DFT results

We ran r²SCAN+rVV10 on the reaction O-[C3H9Si]* + MoO2Cl2 → O-MoOCl2(O[C3H9Si])* at a full inhibitor layer of (dimethylamino)trimethylsilane (bound by SiMe3(NMe2) + H* → SiC3H9* + C2H7N; 0.7 per nm²) on methylated amorphous SiO2 (a model of SiOCH), with 2.8 Si-CH3 and 1.4 OH per nm² (1.45 nm² cell) (remark: not checked against measurements; one patch of a glass that a learned potential made; the slab may have a lower form) and found that its transition-state energy (relative to the separated reactants) is 0.96 eV, its activation barrier (from the adsorbed state) is 1.43 eV and its reaction energy (from the separated reactants to the adsorbed products) is -0.64 eV.
When the reaction SiH(NMe2)3 → Si(NMe2)3* + H* (SiH(NMe2)3 = tris(dimethylamino)silane) at a full inhibitor layer of aniline (bound by aniline → C6H6N* + ½ H2; 1.9 per nm²) on clean ruthenium (0001) surface (surface cell area 1.57 nm²) is calculated with rev-vdW-DF2//r²SCAN+rVV10 (remark: not checked against measurements; from a constrained structure, not a true saddle), the transition-state energy (relative to the separated reactants) is -0.42 eV and the activation barrier (from the adsorbed state) is 0.38 eV.
We ran rev-vdW-DF2//r²SCAN+rVV10 on the reaction [C6H5S]* + MoCl5 → Cl* + [C6H5S]MoCl4 at a full inhibitor layer of benzenethiol (bound by PhSH + NH2* → C6H5S* + NH3; 3.4 per nm²), less one molecule per cell, on a-Si$_{3}$N$_{4}$ with an areal density of 4.3 per nm² for NH$_{2}$ and 4.3 per nm² for NH (surface cell area 1.16 nm²) (remark: not checked against measurements; from a constrained structure, not a true saddle; its edge-sharing tetrahedra may be unusually reactive; one patch of a glass that a learned potential made; the slab has a lower form) and found that its transition-state energy (relative to the separated reactants) is 0.99 eV and its activation barrier (from the adsorbed state) is 2.11 eV.
When the reaction Hf(MeCp)2Me(OMe) → C14H19HfO* + H* (by C-H scission; Hf(MeCp)2Me(OMe) = methoxo(methyl)bis(methylcyclopentadienyl)hafnium) at a full inhibitor layer of pyridine (bound by pyridine → C5H4N* + ½ H2; 4.7 per nm²), less one molecule per cell, on bare W(110) (1.48 nm² cell) is calculated with r²SCAN+rVV10 (remark: not checked against measurements; the reference layer relaxed to a lower form), the transition-state energy (relative to the separated reactants) is 0.49 eV, the activation barrier (from the adsorbed state) is 1.51 eV and the shift of the transition-state energy by the inhibitor (inhibited less uninhibited surface, each at its best site) is 3.42 eV.